Simulation summary

We ran hybrid DFT (HSE06) on a C dangling bond (backed by three Si, a C adatom over a second-layer C) near the interface of SiO2 on the polar faces of 4H-SiC (model 2) (0.4 Å into the amorphous SiO2 from interface 1, the Si face, (0001), of 4H-SiC against SiO2) (remark: one site in one model; one charge is only metastable; this method missed its lab check) and found that its vertical level above valence band of 4H-SiC (charge -1 to 0) is 2.57 eV, its relaxation energy after the vertical transition (charge -1 to 0) is 0.80 eV and its mass-weighted displacement ΔQ between the charge states (0/-1) is 1.3 amu^½ Å.